First-principles data

At the DFT-PBE level, O3 Sn1 Ti1 [C2/m] shows a formation energy of -2.34 eV per atom. At the r2SCAN+rVV10 level, Cl5 Nb1 Te2 [P-1] shows a formation energy of -1.13 eV per atom. At the DFT-r2SCAN level, Ir2 Np1 Si2 [I4/mmm] shows a formation energy of -1.03 eV per atom. According to DFT-r2SCAN, Hg1 O6 Ta2 [P4_2/mnm] has a formation energy of -2.46 eV per atom. At the DFT-r2SCAN level, Mg2 Ni1 Ru3 Sn2 [F-43m] shows a formation energy of -0.19 eV per atom. According to DFT-r2SCAN, Ga1 K1 Mo2 O8 [P-3] has a formation energy of -2.17 eV per atom. According to DFT-r2SCAN, B1 C3 N3 Sr2 [Cmc2_1] has a formation energy of -0.39 eV per atom. According to r2SCAN+rVV10, Ba5SiO4Cl6 [C2/c] has a formation energy of -3.16 eV per atom. According to DFT-r2SCAN, As1 Au1 Ca1 [I4_1md] has a formation energy of -0.91 eV per atom. At the DFT-r2SCAN level, Ba4 Cu2 Mo1 O10 Zn1 [Fmm2] shows a formation energy of -2.04 eV per atom. At the DFT-r2SCAN level, WOs2Rh2 [Cmcm] shows a formation energy of -0.10 eV per atom. According to r2SCAN+rVV10, I1 O2 Pa1 [C2/m] has a formation energy of -2.99 eV per atom. At the DFT-PBE level, CaCO3 [P321] shows a formation energy of -2.27 eV per atom. When CaCO3 (trigonal, R-3c) is measured, the formation enthalpy is -1207 kJ/mol. At the DFT-PBE level, NaMnTiCl7 [R3] shows a formation energy of -1.46 eV per atom. At the r2SCAN+rVV10 level, Ag1 Cu2 K3 O6 [P-1] shows a formation energy of -1.05 eV per atom. According to DFT-PBE, Cs1 F12 Lu3 Na2 [P3] has a formation energy of -3.51 eV per atom. According to DFT-r2SCAN, Ca1 H4 V1 [P4/mmm] (without spin polarization) has a formation energy of -0.31 eV per atom. According to DFT-r2SCAN, TlTi2F7 [Cmmm] has a formation energy of -3.33 eV per atom. According to r2SCAN+rVV10, Cl1 Cs1 F2 [R-3m] has a formation energy of -1.93 eV per atom. At the r2SCAN+U level, Mg3 Mn4 O8 [R-3m] shows a formation energy of -2.40 eV per atom. According to r2SCAN+rVV10, Ag2 K1 La1 Te4 [Cc] has a formation energy of -0.89 eV per atom. According to r2SCAN+U, Ge1 K4 O20 V7 [Pc] has a formation energy of -2.38 eV per atom. According to DFT-r2SCAN, Cr3 In1 S4 Se2 [Imm2] has a formation energy of -0.93 eV per atom. At the r2SCAN+rVV10 level, Br4 Cs2 K1 Li1 [P4_2/mcm] shows a formation energy of -1.88 eV per atom.